formula  method  remark  result
amorphous Sb0.15Se0.748S0.102  a learned potential  -  density 4.365 g/cm³; number density 32.614 atoms/nm³
amorphous Ta0.66Ge0.29Nb0.05O2.35  r²SCAN+rVV10  a learned potential made the glass  density 6.162 g/cm³; Young's modulus 72.198 GPa; mean coordination of the cations 5.073; mean bond length 1.898 Å; formation energy -2.664 eV/atom